Computed values

[PBEsol] rhombohedral HNiOCl (No. 160), (010) surface plane, 4.9 Å thick film: valence band maximum below the vacuum level = 5.84 eV
[TASK] monoclinic YGaI4 (yttrium gallium iodide) (No. 12), sheet, 1L nanosheet: valence band maximum below the vacuum level = 5.55 eV
[LDA] tetragonal Ag2HgBr4 (silver mercury bromide) (No. 121), (101) surface plane, 5.4 Å thick film: valence band maximum below the vacuum level = 6.60 eV
[PBEsol] Ca3SnSe4 (calcium tin selenide), (110) film, ≈12-Å-thick layer, film plane {100} in the underlying cubic frame, outermost Ca exchanged for Zn: valence band maximum below the vacuum level = 5.16 eV
[r²SCAN+SOC] trigonal AlNbCN (No. 156), (11-20) surface plane, 6.4 Å thick film: valence band maximum below the vacuum level = 3.98 eV
[HLE17] B2 KF, (110) surface plane, 9.0 Å thick film: valence band maximum below the vacuum level = 7.08 eV; vs lab value: KF (Fm-3m): ionisation energy = 10.44 eV (photoelectric threshold)
[N12] 12H-CdI2 (No. 164), sheet, 1L nanosheet: valence band maximum below the vacuum level = 6.10 eV
[PBEsol] BiSbSe3, sheet (remark: doubtful): valence band maximum below the vacuum level = 5.63 eV
[HSE06] monoclinic CsK4H5 (cesium potassium hydride) (No. 12), (110) surface plane, 11.5 Å thick film: valence band maximum below the vacuum level = 3.90 eV
[PBEsol] monoclinic Cd4ZnSeTe4 (No. 8), (010) surface plane, 4.5 Å thick film: valence band maximum below the vacuum level = 5.44 eV
[HSE06] In3Al2P5 (Cm), (010) surface, 6.1 Å film: valence band maximum below the vacuum level = 5.89 eV
[LDA] triclinic KHSe3 (No. 2), (100) surface plane, 6.3 Å thick film: valence band maximum below the vacuum level = 4.68 eV
[PBEsol] Sr2FeTaO6 (P21/c), (010) surface, 5.6 Å film (remark: not the ground state): valence band maximum below the vacuum level = 3.36 eV
[PBEsol] monoclinic RbHgBr3 (rubidium mercury bromide) (No. 12), (001) surface plane, 15.3 Å thick film: valence band maximum below the vacuum level = 6.31 eV
[optB88-vdW] W2Mo3S6Se4 (Cm), sheet, 2 layers: valence band maximum below the vacuum level = 5.38 eV
[PBEsol] SrGa2Si2 (P-3m1), (11-20) surface, 4.2 Å film: valence band maximum below the vacuum level = 3.99 eV